yttrium platinum silicide (YPt2Si2) [I4/mmm], structure optimized with r2SCAN / r2SCAN+SOC + Boltzmann transport with a constant mean free path (remark: not checked against measurements) / relative resistivity change in a transverse magnetic field (orbital effect, averaged over three axes, B times mean free path of 100 T nm) 0.70 % / relative resistivity change in a transverse magnetic field (orbital effect, averaged over three axes, B times mean free path of 1000 T nm) 29 % / orbital Δρ/ρ (B ∥ I, three-axis average, Bℓ = 100 T nm) 0.22 % / orbital Δρ/ρ (B ∥ I, three-axis average, Bℓ = 1000 T nm) 9.2 %
Hf-Ni compound Hf2Ni [I4/mcm], structure optimized with r2SCAN / LAK + Boltzmann transport with a constant mean free path (remark: not checked against measurements) / relative resistivity change in a transverse magnetic field (orbital effect, averaged over three axes, B times mean free path of 100 T nm) 4.6 % / relative resistivity change in a transverse magnetic field (orbital effect, averaged over three axes, B times mean free path of 1000 T nm) 120 % / orbital Δρ/ρ (B ∥ I, three-axis average, Bℓ = 100 T nm) 2.5 % / orbital Δρ/ρ (B ∥ I, three-axis average, Bℓ = 1000 T nm) 40 %
CaCu2Sn2 [C2/m], r2SCAN structure, axes b < c < a / LAK + Boltzmann transport with a constant mean free path (remark: not checked against measurements) / relative resistivity change in a transverse magnetic field (orbital effect, averaged over three axes, B times mean free path of 100 T nm) 1.2 % / relative resistivity change in a transverse magnetic field (orbital effect, averaged over three axes, B times mean free path of 1000 T nm) 33 % / orbital Δρ/ρ (B ∥ I, three-axis average, Bℓ = 100 T nm) 0.46 % / orbital Δρ/ρ (B ∥ I, three-axis average, Bℓ = 1000 T nm) 14 %
La-Pd-Sn compound LaPdSn2 [Cmcm], geometry optimized at the r²SCAN level, axis convention a < c < b / r2SCAN+SOC + Boltzmann transport with a constant mean free path (remark: not checked against measurements) / relative resistivity change in a transverse magnetic field (orbital effect, averaged over three axes, B times mean free path of 100 T nm) 2.0 % / relative resistivity change in a transverse magnetic field (orbital effect, averaged over three axes, B times mean free path of 1000 T nm) 57 % / orbital Δρ/ρ (B ∥ I, three-axis average, Bℓ = 100 T nm) 0.88 % / orbital Δρ/ρ (B ∥ I, three-axis average, Bℓ = 1000 T nm) 19 %
niobium silicide (Nb3Si) [I-4], structure optimized with r2SCAN / HSE06 + Boltzmann transport with a constant mean free path (remark: not checked against measurements) / relative resistivity change in a transverse magnetic field (orbital effect, averaged over three axes, B times mean free path of 100 T nm) 4.5 % / relative resistivity change in a transverse magnetic field (orbital effect, averaged over three axes, B times mean free path of 1000 T nm) 100 % / orbital Δρ/ρ (B ∥ I, three-axis average, Bℓ = 100 T nm) 1.5 % / orbital Δρ/ρ (B ∥ I, three-axis average, Bℓ = 1000 T nm) 24 %
Mg3Au [P-3c1], r2SCAN structure / HSE06 + Boltzmann transport with a constant mean free path (remark: not checked against measurements) / relative resistivity change in a transverse magnetic field (orbital effect, averaged over three axes, B times mean free path of 100 T nm) 9.7 % / relative resistivity change in a transverse magnetic field (orbital effect, averaged over three axes, B times mean free path of 1000 T nm) 120 % / orbital Δρ/ρ (B ∥ I, three-axis average, Bℓ = 100 T nm) 5.3 % / orbital Δρ/ρ (B ∥ I, three-axis average, Bℓ = 1000 T nm) 43 %
Zr-Ti-Ni compound ZrTi2Ni9 [R-3m], structure optimized with r2SCAN / PBEsol + Boltzmann transport with a constant mean free path (remark: not checked against measurements) / relative resistivity change in a transverse magnetic field (orbital effect, averaged over three axes, B times mean free path of 100 T nm) 1.1 % / relative resistivity change in a transverse magnetic field (orbital effect, averaged over three axes, B times mean free path of 1000 T nm) 42 % / orbital Δρ/ρ (B ∥ I, three-axis average, Bℓ = 100 T nm) 0.39 % / orbital Δρ/ρ (B ∥ I, three-axis average, Bℓ = 1000 T nm) 11 %
calcium platinum silicide (CaPtSi) [P2_13], structure optimized with r2SCAN / HSE06 + Boltzmann transport with a constant mean free path (remark: not checked against measurements) / relative resistivity change in a transverse magnetic field (orbital effect, averaged over three axes, B times mean free path of 100 T nm) 0.98 % / relative resistivity change in a transverse magnetic field (orbital effect, averaged over three axes, B times mean free path of 1000 T nm) 41 % / orbital Δρ/ρ (B ∥ I, three-axis average, Bℓ = 100 T nm) 0.51 % / orbital Δρ/ρ (B ∥ I, three-axis average, Bℓ = 1000 T nm) 9.5 %
Mg2Rh5GeB2 [P4/mbm], structure optimized with r2SCAN / LAK + Boltzmann transport with a constant mean free path (remark: not checked against measurements) / relative resistivity change in a transverse magnetic field (orbital effect, averaged over three axes, B times mean free path of 100 T nm) 4.6 % / relative resistivity change in a transverse magnetic field (orbital effect, averaged over three axes, B times mean free path of 1000 T nm) 91 % / orbital Δρ/ρ (B ∥ I, three-axis average, Bℓ = 100 T nm) 2.2 % / orbital Δρ/ρ (B ∥ I, three-axis average, Bℓ = 1000 T nm) 41 %
D022 tantalum trialuminide [I4/mmm], structure optimized with r2SCAN / LAK + Boltzmann transport with a constant mean free path (remark: not checked against measurements) / relative resistivity change in a transverse magnetic field (orbital effect, averaged over three axes, B times mean free path of 100 T nm) 2.9 % / relative resistivity change in a transverse magnetic field (orbital effect, averaged over three axes, B times mean free path of 1000 T nm) 99 % / orbital Δρ/ρ (B ∥ I, three-axis average, Bℓ = 100 T nm) 0.80 % / orbital Δρ/ρ (B ∥ I, three-axis average, Bℓ = 1000 T nm) 9.6 %
BaRh2Si2 [P21/c], r2SCAN structure, axes b < c < a / r2SCAN+SOC + Boltzmann transport with a constant mean free path (remark: not checked against measurements) / relative resistivity change in a transverse magnetic field (orbital effect, averaged over three axes, B times mean free path of 100 T nm) 2.4 % / relative resistivity change in a transverse magnetic field (orbital effect, averaged over three axes, B times mean free path of 1000 T nm) 70 % / orbital Δρ/ρ (B ∥ I, three-axis average, Bℓ = 100 T nm) 0.90 % / orbital Δρ/ρ (B ∥ I, three-axis average, Bℓ = 1000 T nm) 18 %
La-Pd-Tl compound LaPdTl [P-62m], structure optimized with r2SCAN / r2SCAN+SOC + Boltzmann transport with a constant mean free path (remark: not checked against measurements) / relative resistivity change in a transverse magnetic field (orbital effect, averaged over three axes, B times mean free path of 100 T nm) 2.7 % / relative resistivity change in a transverse magnetic field (orbital effect, averaged over three axes, B times mean free path of 1000 T nm) 60 % / orbital Δρ/ρ (B ∥ I, three-axis average, Bℓ = 100 T nm) 1.2 % / orbital Δρ/ρ (B ∥ I, three-axis average, Bℓ = 1000 T nm) 21 %
β-Mn-type Mo3Al2C, structure optimized with r2SCAN / LAK + Boltzmann transport with a constant mean free path (remark: not checked against measurements) / relative resistivity change in a transverse magnetic field (orbital effect, averaged over three axes, B times mean free path of 100 T nm) 4.0 % / relative resistivity change in a transverse magnetic field (orbital effect, averaged over three axes, B times mean free path of 1000 T nm) 96 % / orbital Δρ/ρ (B ∥ I, three-axis average, Bℓ = 100 T nm) 2.0 % / orbital Δρ/ρ (B ∥ I, three-axis average, Bℓ = 1000 T nm) 29 %
Sr-Mg-In compound SrMgIn3 [I-4m2], structure optimized with r2SCAN / r2SCAN+SOC + Boltzmann transport with a constant mean free path (remark: not checked against measurements) / relative resistivity change in a transverse magnetic field (orbital effect, averaged over three axes, B times mean free path of 100 T nm) 1.0 % / relative resistivity change in a transverse magnetic field (orbital effect, averaged over three axes, B times mean free path of 1000 T nm) 33 % / orbital Δρ/ρ (B ∥ I, three-axis average, Bℓ = 100 T nm) 0.29 % / orbital Δρ/ρ (B ∥ I, three-axis average, Bℓ = 1000 T nm) 9.1 %
Ca-Ir compound Ca5Ir [Pnma], r2SCAN-optimized geometry with lattice parameters c < a < b / r2SCAN + Boltzmann transport with a constant mean free path (remark: not checked against measurements) / relative resistivity change in a transverse magnetic field (orbital effect, averaged over three axes, B times mean free path of 100 T nm) 6.9 % / relative resistivity change in a transverse magnetic field (orbital effect, averaged over three axes, B times mean free path of 1000 T nm) 110 % / orbital Δρ/ρ (B ∥ I, three-axis average, Bℓ = 100 T nm) 4.5 % / orbital Δρ/ρ (B ∥ I, three-axis average, Bℓ = 1000 T nm) 49 %
C15 LaOs2 [Fd-3m], structure optimized with r2SCAN / HSE06 + Boltzmann transport with a constant mean free path (remark: not checked against measurements) / relative resistivity change in a transverse magnetic field (orbital effect, averaged over three axes, B times mean free path of 100 T nm) 1.3 % / relative resistivity change in a transverse magnetic field (orbital effect, averaged over three axes, B times mean free path of 1000 T nm) 28 % / orbital Δρ/ρ (B ∥ I, three-axis average, Bℓ = 100 T nm) 0.71 % / orbital Δρ/ρ (B ∥ I, three-axis average, Bℓ = 1000 T nm) 18 %
Y-Pd compound Y3Pd2 [R-3], structure optimized with r2SCAN / HSE06 + Boltzmann transport with a constant mean free path (remark: not checked against measurements; a lower, magnetic state may exist) / relative resistivity change in a transverse magnetic field (orbital effect, averaged over three axes, B times mean free path of 100 T nm) 4.8 % / relative resistivity change in a transverse magnetic field (orbital effect, averaged over three axes, B times mean free path of 1000 T nm) 99 % / orbital Δρ/ρ (B ∥ I, three-axis average, Bℓ = 100 T nm) 2.9 % / orbital Δρ/ρ (B ∥ I, three-axis average, Bℓ = 1000 T nm) 49 %
MnP-type ZrTe [Pnma], r2SCAN structure, axes b < c < a / HSE06 + Boltzmann transport with a constant mean free path (remark: not checked against measurements) / relative resistivity change in a transverse magnetic field (orbital effect, averaged over three axes, B times mean free path of 100 T nm) 2.1 % / relative resistivity change in a transverse magnetic field (orbital effect, averaged over three axes, B times mean free path of 1000 T nm) 88 % / orbital Δρ/ρ (B ∥ I, three-axis average, Bℓ = 100 T nm) 1.1 % / orbital Δρ/ρ (B ∥ I, three-axis average, Bℓ = 1000 T nm) 29 %
cubic antiperovskite La3AlN, structure optimized with r2SCAN / HSE06 + Boltzmann transport with a constant mean free path (remark: not checked against measurements; without dispersion, so weakly bound layers or chains may lie too far apart) / relative resistivity change in a transverse magnetic field (orbital effect, averaged over three axes, B times mean free path of 100 T nm) 1.0 % / relative resistivity change in a transverse magnetic field (orbital effect, averaged over three axes, B times mean free path of 1000 T nm) 19 % / orbital Δρ/ρ (B ∥ I, three-axis average, Bℓ = 100 T nm) 0.33 % / orbital Δρ/ρ (B ∥ I, three-axis average, Bℓ = 1000 T nm) 3.0 %
hafnium copper antimonide (Hf5CuSb3) [P6_3/mcm], structure optimized with r2SCAN / LAK + Boltzmann transport with a constant mean free path (remark: not checked against measurements) / relative resistivity change in a transverse magnetic field (orbital effect, averaged over three axes, B times mean free path of 100 T nm) 3.0 % / relative resistivity change in a transverse magnetic field (orbital effect, averaged over three axes, B times mean free path of 1000 T nm) 57 % / orbital Δρ/ρ (B ∥ I, three-axis average, Bℓ = 100 T nm) 1.5 % / orbital Δρ/ρ (B ∥ I, three-axis average, Bℓ = 1000 T nm) 23 %
Ca-Pt compound CaPt2 [P6_3/mmc], structure optimized with r2SCAN / r2SCAN+SOC + Boltzmann transport with a constant mean free path (remark: not checked against measurements) / relative resistivity change in a transverse magnetic field (orbital effect, averaged over three axes, B times mean free path of 100 T nm) 2.3 % / relative resistivity change in a transverse magnetic field (orbital effect, averaged over three axes, B times mean free path of 1000 T nm) 79 % / orbital Δρ/ρ (B ∥ I, three-axis average, Bℓ = 100 T nm) 0.82 % / orbital Δρ/ρ (B ∥ I, three-axis average, Bℓ = 1000 T nm) 14 %
Au-Cd compound AuCd3 [P6_3cm], structure optimized with r2SCAN / r2SCAN+SOC + Boltzmann transport with a constant mean free path (remark: not checked against measurements) / relative resistivity change in a transverse magnetic field (orbital effect, averaged over three axes, B times mean free path of 100 T nm) 8.9 % / relative resistivity change in a transverse magnetic field (orbital effect, averaged over three axes, B times mean free path of 1000 T nm) 110 % / orbital Δρ/ρ (B ∥ I, three-axis average, Bℓ = 100 T nm) 4.6 % / orbital Δρ/ρ (B ∥ I, three-axis average, Bℓ = 1000 T nm) 39 %
lutetium nickel germanide (LuNiGe3) [Cmmm], r2SCAN-optimized geometry with lattice parameters c < a < b / LAK + Boltzmann transport with a constant mean free path (remark: not checked against measurements) / relative resistivity change in a transverse magnetic field (orbital effect, averaged over three axes, B times mean free path of 100 T nm) 2.5 % / relative resistivity change in a transverse magnetic field (orbital effect, averaged over three axes, B times mean free path of 1000 T nm) 62 % / orbital Δρ/ρ (B ∥ I, three-axis average, Bℓ = 100 T nm) 0.89 % / orbital Δρ/ρ (B ∥ I, three-axis average, Bℓ = 1000 T nm) 16 %
C36 NbZn2, structure optimized with r2SCAN / r2SCAN+SOC + Boltzmann transport with a constant mean free path (remark: not checked against measurements) / relative resistivity change in a transverse magnetic field (orbital effect, averaged over three axes, B times mean free path of 100 T nm) 2.9 % / relative resistivity change in a transverse magnetic field (orbital effect, averaged over three axes, B times mean free path of 1000 T nm) 71 % / orbital Δρ/ρ (B ∥ I, three-axis average, Bℓ = 100 T nm) 0.54 % / orbital Δρ/ρ (B ∥ I, three-axis average, Bℓ = 1000 T nm) 8.5 %
La-Rh-Sn compound LaRhSn [P-62m], structure optimized with r2SCAN / HSE06 + Boltzmann transport with a constant mean free path (remark: not checked against measurements) / relative resistivity change in a transverse magnetic field (orbital effect, averaged over three axes, B times mean free path of 100 T nm) 2.6 % / relative resistivity change in a transverse magnetic field (orbital effect, averaged over three axes, B times mean free path of 1000 T nm) 58 % / orbital Δρ/ρ (B ∥ I, three-axis average, Bℓ = 100 T nm) 1.4 % / orbital Δρ/ρ (B ∥ I, three-axis average, Bℓ = 1000 T nm) 27 %
yttrium platinum phosphide (YPtP) [P-6m2], structure optimized with r2SCAN / r2SCAN+SOC + Boltzmann transport with a constant mean free path (remark: not checked against measurements) / relative resistivity change in a transverse magnetic field (orbital effect, averaged over three axes, B times mean free path of 100 T nm) 0.92 % / relative resistivity change in a transverse magnetic field (orbital effect, averaged over three axes, B times mean free path of 1000 T nm) 17 % / orbital Δρ/ρ (B ∥ I, three-axis average, Bℓ = 100 T nm) 0.077 % / orbital Δρ/ρ (B ∥ I, three-axis average, Bℓ = 1000 T nm) 2.9 %
Mo3Ni2N [P4132], r2SCAN structure / r2SCAN+SOC + Boltzmann transport with a constant mean free path (remark: not checked against measurements) / relative resistivity change in a transverse magnetic field (orbital effect, averaged over three axes, B times mean free path of 100 T nm) 3.4 % / relative resistivity change in a transverse magnetic field (orbital effect, averaged over three axes, B times mean free path of 1000 T nm) 73 % / orbital Δρ/ρ (B ∥ I, three-axis average, Bℓ = 100 T nm) 1.6 % / orbital Δρ/ρ (B ∥ I, three-axis average, Bℓ = 1000 T nm) 20 %
Zr-Au compound Zr2Au [I4/mmm], structure optimized with r2SCAN / LAK + Boltzmann transport with a constant mean free path (remark: not checked against measurements; the lattice has imaginary phonons at 295 K in one or more functionals) / relative resistivity change in a transverse magnetic field (orbital effect, averaged over three axes, B times mean free path of 100 T nm) 0.98 % / relative resistivity change in a transverse magnetic field (orbital effect, averaged over three axes, B times mean free path of 1000 T nm) 32 % / orbital Δρ/ρ (B ∥ I, three-axis average, Bℓ = 100 T nm) 0.67 % / orbital Δρ/ρ (B ∥ I, three-axis average, Bℓ = 1000 T nm) 16 %
Lu3Cu3Ga8 [Immm], r2SCAN structure, axes a < b < c / PBEsol + Boltzmann transport with a constant mean free path (remark: not checked against measurements) / relative resistivity change in a transverse magnetic field (orbital effect, averaged over three axes, B times mean free path of 100 T nm) 3.8 % / relative resistivity change in a transverse magnetic field (orbital effect, averaged over three axes, B times mean free path of 1000 T nm) 77 % / orbital Δρ/ρ (B ∥ I, three-axis average, Bℓ = 100 T nm) 1.5 % / orbital Δρ/ρ (B ∥ I, three-axis average, Bℓ = 1000 T nm) 25 %
tetragonal Nb5Ge3, structure optimized with r2SCAN / PBEsol + Boltzmann transport with a constant mean free path (remark: not checked against measurements) / relative resistivity change in a transverse magnetic field (orbital effect, averaged over three axes, B times mean free path of 100 T nm) 4.2 % / relative resistivity change in a transverse magnetic field (orbital effect, averaged over three axes, B times mean free path of 1000 T nm) 67 % / orbital Δρ/ρ (B ∥ I, three-axis average, Bℓ = 100 T nm) 1.5 % / orbital Δρ/ρ (B ∥ I, three-axis average, Bℓ = 1000 T nm) 23 %
Rb3Cu8S6 [C2/m], r2SCAN structure, axes b < c < a / PBEsol + Boltzmann transport with a constant mean free path (remark: not checked against measurements) / relative resistivity change in a transverse magnetic field (orbital effect, averaged over three axes, B times mean free path of 100 T nm) 1.9 % / relative resistivity change in a transverse magnetic field (orbital effect, averaged over three axes, B times mean free path of 1000 T nm) 48 % / orbital Δρ/ρ (B ∥ I, three-axis average, Bℓ = 100 T nm) 1.5 % / orbital Δρ/ρ (B ∥ I, three-axis average, Bℓ = 1000 T nm) 33 %
titanium boride (Ti3B4) [Immm], r2SCAN-optimized geometry with lattice parameters a < b < c / r2SCAN + Boltzmann transport with a constant mean free path (remark: not checked against measurements) / relative resistivity change in a transverse magnetic field (orbital effect, averaged over three axes, B times mean free path of 100 T nm) 1.3 % / relative resistivity change in a transverse magnetic field (orbital effect, averaged over three axes, B times mean free path of 1000 T nm) 35 % / orbital Δρ/ρ (B ∥ I, three-axis average, Bℓ = 100 T nm) 0.45 % / orbital Δρ/ρ (B ∥ I, three-axis average, Bℓ = 1000 T nm) 11 %